DFT results

Calculations on O6 V2 Zn1 (#60) with DFT (r2SCAN) yield a bulk over shear modulus of 2.62, a longitudinal sound speed of 7.08 km/s, a transverse sound speed of 3.56 km/s, a mean sound speed of 3.99 km/s, a Debye temperature of 551 K and a minimum lattice thermal conductivity of 1.7 W/(m K). With r2SCAN+rVV10, we obtain for Bi1 In3 Te4 (#139) (remark: metallic, and in good metals electrons carry most of the heat) a bulk over shear modulus of 3.27, a longitudinal sound speed of 3.04 km/s, a transverse sound speed of 1.42 km/s, a mean sound speed of 1.60 km/s, a Debye temperature of 151 K and a minimum lattice thermal conductivity of 0.33 W/(m K).